First-principles data

Formula & Space group & System & Functional & Work function φ [eV] \\
\hline
KWO3 & P63/mmc & (11-22) surface & r2SCAN & 3.5 \\
Ag$_3$As$_2$O$_7$(010) & #14 & - & r2SCAN & 6.0 \\
TiW2B4 & P42/mmc & (110) surface & r2SCAN & 4.5 \\
Sc$_2$Os(201) & #62 & - & r2SCAN & 3.3 \\
Lu$_2$MgHfAs$_4$(100) & #139 & - & r2SCAN & 4.1 \\
HfRuIrIn(112) & #131 & - & r2SCAN & 4.4 \\
RhPdAl2 & R-3m & (01-18) surface & r2SCAN & 4.9 \\
Hf$_5$Pb$_2$B$_8$(001) & #12 & - & r2SCAN & 4.5 \\
Sc$_3$RuC$_4$(100) & #71 & - & r2SCAN & 3.5 \\
SnTe$_5$(001) & #10 & - & r²SCAN+rVV10 & 4.7 \\
Hf$_2$NbMo$_2$C$_4$H(30$\bar{1}$) & #12 & - & PBEsol & 3.8 \\
Pt$_7$Al(102) & #127 & - & r2SCAN & 5.5 \\